Computed values

* amorphous gallium-zinc oxide (2:1 Ga:Zn), O atom (neighbours Ga at 1.79 Å (which has 4 O), Ga at 1.88 Å (4 O), Ga at 1.98 Å (3 O); 3.05 Å from the defect) at an O vacancy holding one H (charge -1; as H on metal; the missing O was bonded to 3 Ga; nearest metals Ga at 1.5 Å, Ga at 1.7 Å, Ga at 2.1 Å, Zn at 3.6 Å and Ga at 3.6 Å): DFT-r2SCAN (remark: not checked against measurements; a learned potential made the glass; metals trap two of the electrons; without the cell's charged background, about 0.2 eV higher per unit of positive charge; with the core hole its sign may differ) initial-state O 1s binding-energy shift (relative to its element's mean in the defect-free film) -0.11 eV, initial-state O 1s binding-energy shift (relative to the same atom without the defect) -0.75 eV
* amorphous indium-gallium oxide (2:1 In:Ga), O atom (bonded to 2 In and 2 Ga; 3.64 Å from the defect) at an O vacancy (charge 0; the missing O was bonded to 1 In and 2 Ga; nearest metals In at 1.8 Å, Ga at 1.8 Å, Ga at 2.7 Å, Ga at 3.0 Å and In at 3.6 Å): DFT-r2SCAN (remark: not checked against measurements; a learned potential made the glass; the structure isn't a minimum in HSE06; it may ionize in a larger cell; with the core hole its sign may differ) initial-state O 1s binding-energy shift (relative to its element's mean in the defect-free film) -0.23 eV, initial-state O 1s binding-energy shift (relative to the same atom without the defect) -0.07 eV